Q: What does WC give for cubic O2Pr (external pressure of 4 GPa)?
A: The magnetic moment is 0.33 Bohr magnetons per atom.

Q: What does HSE03 give for CuLi4MnO4 [P2/m]?
A: The magnetic moment is 0.40 Bohr magnetons per atom.

Task: estimate the LDA result for Pb2Te5V2 [P-3m1].
Answer: magnetic moment 0.46 Bohr magnetons per atom

Q: What does WC give for CoMo2 [Fm-3m] (remark: not the ground state; doubtful)?
A: The magnetic moment is 0.00 Bohr magnetons per atom.

Q: What does HSEsol give for a sheet of CaCuCl4?
A: The magnetic moment is 0.17 Bohr magnetons per atom.

Task: estimate the PBEsol result for CdMnTe2 [Cm] (+1.5% [010] uniaxial strain).
Answer: magnetic moment 0.00 Bohr magnetons per atom

Task: estimate the PBE+U result for Ag2AsO6V [P-1].
Answer: magnetic moment 0.00 Bohr magnetons per atom

Task: estimate the rVV10 result for Hf3S8V [P-3m1] ((0001) plane strained biaxially by +1%).
Answer: magnetic moment 0.08 Bohr magnetons per atom